Q: What does PBE0-D3(BJ)/SMD//B3LYP-D4 give for the aqueous cleavage of the Si-O bond of Si(CH3)3-OSiH3 (a cluster model of a low-k organosilicate) by HCl (3 further explicit waters, etchant at 1 mol/L, its parts already together, direct path with no adduct) (remark: this method missed its lab check; the change with temperature is unreliable)?
A: The log10 of the Eyring rate per bond in s⁻¹ (80 °C, 1 mol/L of preassociated etchant) is -2.5.

Q: What does r²SCAN on r²SCAN+rVV10 geometries give for an O atom (bonded to C and Al, and to 2 Mo of the surface) of intact adsorbed AlMe2(OiPr) on p(2×1)-O/Mo(110) (0.5 ML, threefold hollow) (adsorption density 0.89 nm⁻²) (remark: at best metastable, as a reacted form is lower)?
A: The Bader charge of O (ground state) is -1.29 e, the Bader charge of O (with the core hole, counting its charge) is -0.80 e and the adsorbate's gain of Bader electrons with the core hole (which overstates the charge transfer) is 0.38.

Task: estimate the optB88-vdW//rev-vdW-DF2 result for the CCN* → C2* + N* step on the Si-terminated RhSi(011) slab (MnP prototype, axes b < a < c) (remark: not checked against measurements).
Answer: reaction energy (each species adsorbed separately) 1.30 eV

Task: estimate the r²SCAN on r²SCAN+rVV10 geometries result for a free-standing (11-20) film of 6 cation layers cut from α (corundum, R-3c) Al2O3 (indexed on a 4.8 × 4.8 × 13.0 Å cell, with 5 H2O taken up on each face per 36 Å² cell) (remark: not checked against measurements; some molecules are loosely bound and turn easily; sensitive to the arrangement of H).
Answer: magnitude of the difference between its faces' vacuum levels 0.00 eV

Task: estimate the harmonic transition-state theory on optB88-vdW//rev-vdW-DF2 result for the reaction Ru(tmm)(CO)3* + O* → Ru(CO)3* + CH2C(CH2)CH2O* on Ru(0001) (tmm: trimethylenemethane) (remark: the same calculation in rev-vdW-DF2 missed its lab check on barriers; DFT didn't follow the whole path).
Answer: log10 of the forward rate constant in s⁻¹ (200 °C, per site at unit coverages) -6.2, log10 of the forward rate constant in s⁻¹ (300 °C, per site at unit coverages) -2.8, log10 of the forward rate constant in s⁻¹ (400 °C, per site at unit coverages) -0.4 and log10 of the backward rate constant in s⁻¹ (300 °C, per site at unit coverages) -0.9

Task: estimate the LAK + Landauer transport result for interstitial B at the Σ9 (221)[1-10] symmetric tilt grain boundary in fluorite CoSi2 (2.36 solute atoms per nm²) (remark: the same calculation in r2SCAN missed its lab check on pure metals' clean boundaries; the solute changed the boundary's structure; may not be converged).
Answer: specific resistance added to the clean boundary's 0 fΩ m², specific resistance 2.06 fΩ m², mean electron reflection probability 62.4 % and Landauer conductance per area 0.3034 ×10¹⁵ S/m²

Task: estimate the detailed balance with unit sticking on RPBE//rev-vdW-DF2 result for Cu(111) with adsorbed AlCl (remark: the same calculation in rev-vdW-DF2 missed its lab check on binding energies).
Answer: log10 of the desorption rate constant in s⁻¹ (200 °C) -2.6, log10 of the desorption rate constant in s⁻¹ (300 °C) 0.5 and log10 of the desorption rate constant in s⁻¹ (400 °C) 2.7

Task: estimate the r²SCAN result for a-HfO$_{2}$/a-InGaZnO$_{4}$ interface with a nearby oxygen vacancy (1.5 Å into the amorphous HfO2 from interface 2, total charge +1, reaction: H in the O vacancy → the vacancy + H on a nearby anion) (remark: one path at one site in one model; only H's modes are counted; not checked against measurements).
Answer: zero-point correction to the forward barrier (with hydrogen) -0.078 eV, zero-point correction to the forward barrier (with deuterium) -0.056 eV, zero-point correction to the reverse barrier (with hydrogen) -0.183 eV, zero-point correction to the reverse barrier (with deuterium) -0.130 eV, zero-point correction to the reaction energy (with hydrogen) 0.105 eV and zero-point correction to the reaction energy (with deuterium) 0.074 eV

Q: What does optB88-vdW//rev-vdW-DF2 give for cyclo[C(CH2CH3)CH2CH2CH2CH] adsorbed on Ni/Si-terminated NiSi(010) (axes b < a < c) (remark: the same calculation in rev-vdW-DF2 missed its lab check)?
A: The adsorption energy (negative if bound) is -1.93 eV and the formation energy (against CH4(g) and H2(g)) is 3.94 eV.

Q: What does ωB97M-V//ωB97X-D3(BJ) give for the gas-phase dissociative ionization e⁻ + B(allyl)Me2 → B(allyl)Me + CH3⁺ + 2 e⁻ (remark: not checked against measurements)?
A: The thermochemical threshold energy at 0 K is 13.39 eV.

Task: estimate the HSE06 ΔSCF on r²SCAN+rVV10 geometries result for a C atom (bonded to 3 H and Al) of intact adsorbed AlMeCl2 on β-Si3N4(0001) with 6.0 NH2 and 6.0 NH per nm² (coverage 0.67 per nm²) (remark: not checked against measurements).
Answer: core-level C 1s binding-energy shift (relative to C bonded to 3 H and Al in gaseous AlMeCl2) -2.97 eV

Task: estimate the ωB97M-V//PBE0-D3(BJ) result for the gas-phase reaction NiI2 + H2 → NiHI + HI (remark: not checked against measurements; the saddle lies below the separated products; oxidative addition wasn't searched).
Answer: activation enthalpy at 298 K (one step, from separated reactants) 124.0 kJ/mol, Gibbs energy of activation at 298 K and 1 bar (one step, from separated reactants) 145 kJ/mol, Gibbs energy of activation at 500 K and 1 bar (one step, from separated reactants) 159 kJ/mol and Gibbs energy of activation at 700 K and 1 bar (one step, from separated reactants) 174 kJ/mol

Q: What does HSE06 on r²SCAN+rVV10 geometries give for layered hexagonal GaN (layers constrained to be planar) with 50% of all cations replaced by Sc, exclusively in alternate basal planes (fully relaxed Ga$_{24}$Sc$_{24}$N$_{48}$ supercell) (remark: not checked against measurements)?
A: The energy relative to the wurtzite phase is 106.9 meV per formula unit.

Task: estimate the LAK on r²SCAN geometries result for an In atom (bonded to 5 O at 2.04 to 2.36 Å) in amorphous In2O3 (defect-free, quenched sample 3) (remark: such values missed their lab check, which had only other elements; a learned potential made the glass).
Answer: quadrupole coupling C_Q of ¹¹⁵In 84 MHz

Q: What does scalar-relativistic MP2 give for an isolated pair of neutral Li and Fe atoms (lowest electronic state found, head-on collision, by centre-of-mass energy) (remark: not checked against measurements)?
A: The distance of closest approach (at 1 eV) is 1.573 Å, the distance of closest approach (at 3 eV) is 1.352 Å, the distance of closest approach (at 10 eV) is 1.060 Å, the distance of closest approach (at 30 eV) is 0.837 Å, the distance of closest approach (at 100 eV) is 0.609 Å and the distance of closest approach (at 300 eV) is 0.4159 Å.

Q: What does transition-state theory on r²SCAN+rVV10 give for the reaction Si-CH3 + H2O → Si-OH + CH4 of one molecule with one Si-CH3 bond in organosilicate glass (SiCOH) with two methyl groups to three Si (modelled as Si27C18O45H54) (at one 1.84 Å bond picked for a low product, with the attacked Si bonded to 3 O and 1 C, and the leaving C to 3 H and 1 Si at angles of 107°, 112° and 113° to the bond) (remark: not checked against measurements; the glass is a bond-switching model; no tunnelling or back reaction)?
A: The log10 of the prefactor in s⁻¹ (including the zero-point term, 900 °C) is 12.3.